First-principles data

a-O-La-Hf (18.2 at.% La and 18.2 at.% Hf, balance O), fluorine on the oxygen site (F(O))
functional: HSE06
remark: this method missed its lab check; a learned potential made the glass; only 2 of 6 sites gave a value
standard deviation over sites of the vertical charge transition level above the VBM, charge 0 to +1: 0.25 eV

amorphous silicon-carbon-nitrogen-hydrogen (17 at.% Si, 57 at.% C, 14 at.% N and 12 at.% H, mass density 3.048 g cm⁻³)
functional: r2SCAN+rVV10
remark: a learned potential made the glass
modulus of elasticity in tension: 376.724 GPa
average coordination number: 3.595
average distance between bonded atoms: 1.629 Å
formation energy per atom: 0.133 eV atom⁻¹
pressure P: 18.663 GPa

a-O-Ti (33.3 at.% Ti, balance O), oxygen interstitial (O(i)), site-averaged
functional: HSE06
remark: this method missed its lab check; a learned potential made the glass
ε_vert(+1→0) − E_VBM: 3.37 eV
unrelaxed charge transition level, energy below E_CBM, +1 → 0 in the +1 geometry: 0.88 eV
ε_vert(0→+1) − E_VBM: 0.20 eV
unrelaxed charge transition level, energy below E_CBM, 0 → +1 in the 0 geometry: 4.04 eV
ε_vert(-1→-2) − E_VBM: 3.21 eV
unrelaxed charge transition level, energy below E_CBM, -1 → -2 in the -1 geometry: 1.04 eV

amorphous silicon-carbon-nitrogen-hydrogen (43 at.% Si, 21 at.% C, 27 at.% N and 9 at.% H, mass density 2.429 g cm⁻³)
functional: r2SCAN+rVV10
remark: a learned potential made the glass
mean Born charge of C: -2.27 e
mean Born charge of H: -0.20 e
mean Born charge of N: -2.61 e
mean Born charge of Si: 2.81 e

a-O-Si-N (36.4 at.% Si and 18.2 at.% N, balance O), iron on the silicon site (Fe(Si)), site-averaged
functional: HSE06
remark: this method missed its lab check in oxides; a learned potential made the glass; HSE06 spreads holes too much in silica; only 2 of 6 sites gave a value
ε_vert(+1→0) − E_VBM: 1.09 eV
unrelaxed charge transition level, energy below E_CBM, +1 → 0 in the +1 geometry: 4.68 eV
ε_vert(-1→0) − E_VBM: 0.51 eV
unrelaxed charge transition level, energy below E_CBM, -1 → 0 in the -1 geometry: 5.27 eV

a-In0.35Sn0.35Mg0.3O1.53
functional: r2SCAN with HSE06's shift
remark: a learned potential made the glass
optical constant n at 633 nm: 1.996

amorphous Al54Hf32Ta14 oxide
functional: r2SCAN+rVV10
remark: a learned potential made the glass
density: 6.31 g/cm3

amorphous HfO2, Re on Hf's site
functional: HSE06
remark: this method missed its lab check; a learned potential made the glass
standard deviation over sites of the vertical charge transition level above the VBM, charge 0 to -1: 0.26 eV
standard deviation over sites of the vertical charge transition level above the VBM, charge -1 to 0: 0.65 eV

a-Hf0.52Nb0.23Al0.14La0.11O1.99
functional: r2SCAN+rVV10
remark: a learned potential made the glass; this method failed its lab check; its conductivities tend to be low
κ_AF(600 K): 0.940 W/mK

a-Sn0.71Zr0.29O2
functional: r2SCAN+rVV10
remark: a learned potential made the glass; this method failed its lab check; its conductivities tend to be low
κ_AF(600 K): 1.02 W/mK

a-Sn0.5Ge0.3W0.2O2.2
functional: r2SCAN+rVV10
remark: a learned potential made the glass; this method failed its lab check; its conductivities tend to be low
κ_AF(100 K): 0.325 W/mK
κ_AF(150 K): 0.414 W/mK
κ_AF(200 K): 0.473 W/mK
κ_AF(250 K): 0.515 W/mK
κ_AF(400 K): 0.587 W/mK
κ_AF(500 K): 0.611 W/mK

amorphous Co63B24Nb13
functional: r2SCAN
remark: a learned potential made the glass; this method failed its lab check
κ_lat at T = 300 K: 0.84 W/mK